Simulation summary

DFT-r2SCAN run on Ca2AgGa2 (No. 127) finished: Ga-site Vzz = -4.91 ×10²¹ V/m², asymmetry parameter η of the Ga EFG tensor = 0.91, Ga quadrupolar coupling constant CQ (absolute value) = 20.3 MHz, maximum gallium nuclear quadrupole resonance (NQR) frequency = 11.5 MHz
r²SCAN shifted to the HSE06 gap run on Rb2MnSc2S6 (No. 12) finished: refractive index n for 589 nm light polarised almost normal to the a–b plane = 2.48, nb(589 nm) = 2.82, refractive index n at 9° from [100] (λ = 589 nm) = 2.93
DFT-r2SCAN run on Pt3CuB (No. 12) finished: elastic stiffness C46 = 3.1 GPa
DFT-r2SCAN run on CaPdGe2 (No. 71) finished: average Bader charge of Ca = 1.40 e, average Bader charge of Pd = -0.85 e, average Bader charge of Ge = -0.28 e
r²SCAN+rVV10 run on SbSeBr (Pnma) finished: electron band mass = 0.37 m_0
DFT-r2SCAN run on V3AuC2 (No. 194) finished: V 3d partial density of states at the Fermi level per eV per V atom = 1.37, Au 5d partial density of states at the Fermi level per eV per Au atom = 0.30, C 2p partial density of states at the Fermi level per eV per C atom = 0.079
DFT-r2SCAN run on Ca2ZnN (No. 63) finished: average Bader charge of Ca = 1.37 e, average Bader charge of Zn = -0.73 e, average Bader charge of N = -2.02 e
r²SCAN+U run on NaTl2UI8 (No. 10) finished: energy above the convex hull = 88 meV per atom, volumetric mass density = 4.97 g/cm3
DFT-HSE06 run on NaMgAsO4 (No. 62) finished: calculated Eg = 5.63 eV
r²SCAN shifted to the HSE06 gap run on Y3In5O12 (No. 230) finished: photon energy hν at the 10 per micron onset of direct absorption = 4.37 eV, direct-transition absorption coefficient α(589 nm) = 0.00 per μm, maximum theoretical PV efficiency for a 0.5-micrometer-thick absorber (direct absorption only) = 0.3 %
r²SCAN+rVV10 run on BaSrZnS3 (No. 62) finished: energy above the convex hull = 28 meV per atom, energy of cohesion = 4.47 eV per atom, volumetric mass density = 4.27 g/cm3
r²SCAN shifted to the HSE06 gap run on KLi2Cu3As2 (No. 166) finished: ordinary index no at 589 nm (E ⊥ c) = 3.56, refractive index along the c axis at 589 nm = 3.89
r²SCAN+U run on BiNiCrO5 (No. 2) finished: electron band mass = 2.80 m_0
r²SCAN+rVV10 run on Y3BiS6 (No. 148) finished: calculated Eg = 2.38 eV
DFT-r2SCAN run on Hf11Ni4Zn9 (No. 65) finished: formation enthalpy = -0.34 eV per atom
r²SCAN+U+rVV10 run on Fe2RhI8 (No. 8) finished: average volume per atom = 36.3 Å3/atom